Simulation summary

At the r2SCAN level, a nearest-neighbor W_Hf–H_i pair in HfZrO4 (space group Pc, monoclinic) (polar orthorhombic phase, Hf and Zr in alternate (001) planes, charge -2, C1 symmetry, local vibrational mode: the highest of 3, mainly a stretch of W-H) shows an isotope shift of the harmonic wavenumber (D in place of the defect's H) of -573.1 cm-1 and a harmonic H/D wavenumber ratio (D in place of the defect's H) of 1.408.
At the r2SCAN level, a nearest-neighbor Li_Ga–N_O pair in beta-Ga2O3 (space group C2/m, monoclinic) (charge +2, at a 3-fold site of O and a 4-fold site of Ga, C1 symmetry, local vibrational mode: the highest of 3) (remark: its lab check passed, but had no case like this) shows an isotope shift of the harmonic wavenumber (¹⁵N in place of ¹⁴N at the defect's N) of -22.0 cm-1.
At the r2SCAN level, Mg on Al's site next to interstitial H in rhombohedral LaAlO3 (space group R-3c) (charge 0, C1 symmetry, local vibrational mode: the 3rd highest of 4, a bend or wag of H across its bond to O) (remark: may depend on the cell's size and k-points) shows an isotope shift of the harmonic wavenumber (D in place of the defect's H) of -324.6 cm-1 and a harmonic H/D wavenumber ratio (D in place of the defect's H) of 1.387.
At the r2SCAN level, Al on C's site next to O on C's site in C (space group Fd-3m) (charge -2, C1 symmetry, local vibrational mode: the only one, mainly a stretch of C-O) shows an isotope shift of the harmonic wavenumber (¹⁸O in place of ¹⁶O at the defect's O) of -39.5 cm-1 and an isotope shift of the harmonic wavenumber (¹³C in place of ¹²C at a C 1.28 Å from the defect's O) of -27.8 cm-1.
According to r2SCAN, a nearest-neighbor Mg_Ga–H_i pair in GaP (charge 0, Cs symmetry, local vibrational mode: the 3rd highest of 6) (remark: the cell may be too small) has an isotope shift of the harmonic wavenumber (D in place of the defect's H) of -5.1 cm-1, a harmonic H/D wavenumber ratio (D in place of the defect's H) of 1.011 and an isotope shift of the harmonic wavenumber (²⁶Mg in place of ²⁴Mg at the defect's Mg) of -8.6 cm-1.
At the r2SCAN level, a nearest-neighbor Si_Y–H_i pair in C-type Y2O3 (charge +2, C1 symmetry, local vibrational mode: the 5th highest of 7) (remark: its lab check passed, but had no case like this) shows an isotope shift of the harmonic wavenumber (³⁰Si in place of ²⁸Si at the defect's Si) of -11.1 cm-1.
According to r2SCAN, a nearest-neighbor Sc_Ga–N_i pair in GaN (charge -1, C1 symmetry, local vibrational mode: the 4th highest of 5, in a phonon gap) (remark: its lab check passed, but had no case like this; the structure may be metastable in r2SCAN) has an isotope shift of the harmonic wavenumber (¹⁵N in place of ¹⁴N at the defect's N) of -4.6 cm-1.
According to r2SCAN, N on O's site next to Sr on Zr's site in monoclinic ZrO2 (space group P21/c) (charge +3, at a 3-fold site of O, C1 symmetry, local vibrational mode: the highest of 2) (remark: its lab check passed, but had no case like this) has an isotope shift of the harmonic wavenumber (¹⁵N in place of ¹⁴N at the defect's N) of -23.5 cm-1 and an isotope shift of the harmonic wavenumber (¹⁸O in place of ¹⁶O at an O 1.27 Å from the defect's N) of -18.3 cm-1.
At the r2SCAN level, a nearest-neighbor Be_In–Si_In pair in InP (charge 0, Cs symmetry, local vibrational mode: the 5th highest of 12 found about its light atoms) (remark: further local modes may be missing; the cell may be too small) shows an isotope shift of the harmonic wavenumber (³⁰Si in place of ²⁸Si at the defect's Si) of -7.7 cm-1.
At the r2SCAN level, a nearest-neighbor B_Si–O_i pair in 4H-SiC (space group P63mc, hexagonal) (4H polytype, charge -1, Cs symmetry, local vibrational mode: the 4th highest of 5, in a phonon gap) (remark: its lab check passed, but had no case like this) shows an isotope shift of the harmonic wavenumber (¹⁰B in place of ¹¹B at the defect's B) of 8.1 cm-1.
At the r2SCAN level, a nearest-neighbor Ag_Zn–Si_Zn pair in ZnO (charge +1, C1 symmetry, local vibrational mode: the 3rd highest of 5) (remark: its lab check passed, but had no case like this) shows an isotope shift of the harmonic wavenumber (³⁰Si in place of ²⁸Si at the defect's Si) of -12.0 cm-1 and an isotope shift of the harmonic wavenumber (¹⁸O in place of ¹⁶O at an O 1.67 Å from the defect's Si) of -9.7 cm-1.
At the r2SCAN level, O_Sb in GaSb (charge +1, C3v symmetry, local vibrational mode: the highest of 3, 2-fold degenerate) shows an isotope shift of the harmonic wavenumber (¹⁸O in place of ¹⁶O at the defect's O) of -19.6 cm-1.
At the r2SCAN level, Li on Al's site next to interstitial H in wurtzite AlN (space group P63mc) (charge -1, C3v symmetry, local vibrational mode: the highest of 2, mainly a stretch of N-H) shows an isotope shift of the harmonic wavenumber (D in place of the defect's H) of -975.1 cm-1, a harmonic H/D wavenumber ratio (D in place of the defect's H) of 1.375 and an isotope shift of the harmonic wavenumber (¹⁵N in place of ¹⁴N at an N 1.01 Å from the defect's H) of -6.7 cm-1.
At the r2SCAN level, a nearest-neighbor N_O–Si_Hf pair in HfO2 (space group Pca21, orthorhombic) (charge +1, at a 3-fold site of O, C1 symmetry, local vibrational mode: the highest of 3, shared by the defect's N and Si) (remark: its lab check passed, but had no case like this) shows an isotope shift of the harmonic wavenumber (³⁰Si in place of ²⁸Si at the defect's Si) of -11.5 cm-1, an isotope shift of the harmonic wavenumber (¹⁵N in place of ¹⁴N at the defect's N) of -11.7 cm-1 and an isotope shift of the harmonic wavenumber (¹⁸O in place of ¹⁶O at an O 1.67 Å from the defect's Si) of -3.8 cm-1.
At the r2SCAN level, a nearest-neighbor C_O–Ga_Al pair in α-Al2O3 (space group R-3c, rhombohedral) (charge 0, C1 symmetry, local vibrational mode: the only one) (remark: its lab check passed, but had no case like this; may lie within the host's longitudinal optical band) shows an isotope shift of the harmonic wavenumber (¹³C in place of ¹²C at the defect's C) of -25.5 cm-1.
According to r2SCAN, N on O's site next to Ti on In's site in bixbyite In2O3 (space group Ia-3) (charge +2, C1 symmetry, local vibrational mode: the highest of 2, mainly a stretch of O-N) (remark: its lab check passed, but had no case like this) has an isotope shift of the harmonic wavenumber (¹⁵N in place of ¹⁴N at the defect's N) of -14.5 cm-1 and an isotope shift of the harmonic wavenumber (¹⁸O in place of ¹⁶O at an O 1.51 Å from the defect's N) of -16.3 cm-1.
According to r2SCAN, a nearest-neighbor Cl_Se–O_Se pair in 2H-WSe2 (2H polytype, at the measured lattice, charge +1, C3v symmetry, local vibrational mode: the highest of 4) has an isotope shift of the harmonic wavenumber (¹⁸O in place of ¹⁶O at the defect's O) of -26.8 cm-1 and an isotope shift of the harmonic wavenumber (³⁷Cl in place of ³⁵Cl at the defect's Cl) of -0.7 cm-1.
At the r2SCAN level, a nearest-neighbor B_Mg–Va_O pair in MgO (charge +2, Cs symmetry, local vibrational mode: the 4th highest of 4) (remark: its lab check passed, but had no case like this) shows an isotope shift of the harmonic wavenumber (¹⁰B in place of ¹¹B at the defect's B) of 21.1 cm-1.